DFT results

PBEsol gives the Ta-Rh compound TaRh (P4/mmm, no. 123) a θD from the mean sound velocity of 332.4 K.
PBEsol gives SnSiS4 (I-4) a θD from the mean sound velocity of 223.5 K.
PBEsol gives LiSrSb (lithium strontium antimonide) (P6̄m2, no. 187) a θD from the mean sound velocity of 257.4 K.
PBEsol predicts that InGa4P2Sb3 (R3m) has a θD from the mean sound velocity of 280.0 K.